rev-vdW-DF2 predicts that SiH2F2 adsorbed on Ni-terminated δ-Ni2Si(100) (axes b < a < c) has an adsorption-induced change in zero-point energy of -0.03 eV, a Bader charge on the adsorbate (net) of -0.07 e, a work function shift on adsorption at 1 adsorbate per 1.05 nm² of 0.63 eV and an upper end of the adsorbate's harmonic vibrational spectrum of 1803 cm^-1.
r2SCAN predicts that S substituting for Ti at the coincidence interface of C54 TiSi2(001) with bcc Ta(110) (area per solute atom 1.18 nm², surface unit cell ratio 6:15, rotation angle 10.7°, Ta strain 1.6% and 0.2%, axis convention a < b < c) (remark: not checked against measurements; an idealized interface, with no sites tried inside the Ta; the conductor would break within itself first) has an E_seg^FS, substitutional solute from bulk TiSi2 to the TiSi2 fracture surface (negative = bound) of -4.65 eV.